Crystal  Symmetry  Case  Functional  Remark  Result
TiSi2  Fddd  interstitial C, most stable site, C next to 4 Si, C taken from CH4 with release of H2  RPBE on rescaled r2SCAN geometries  not checked against measurements  heat of solution without zero-point correction 3.41 eV; E_sol incl. r2SCAN ZPE 2.85 eV
single Ge atom inserted into an amorphous SiCN:H network with 39 at.% H  -  charge +2, Fermi level at mid-gap, mean over cells' lowest sites  DD-PBE0 on r2SCAN geometries  not checked against measurements; the glass is a bond-switching model  solution energy relative to a free Ge atom -0.22 eV
an extra Mo atom in borosilicate glass with four B to 15 Si  -  charge +3, Fermi level at mid-gap, mean over cells' lowest sites  DFT-r2SCAN  not checked against measurements; the glass is a bond-switching model  formation energy in the Mo-rich limit (bulk Mo reference) 8.96 eV; solution energy relative to a free Mo atom 3.34 eV
ZrN  Fm-3m  C trapped at a vacancy of N, C next to 6 Zr, including the vacancy's formation, C taken from diamond, removed N referred to the pure element  PBEsol on rescaled r2SCAN geometries  not checked against measurements  heat of solution without zero-point correction 1.74 eV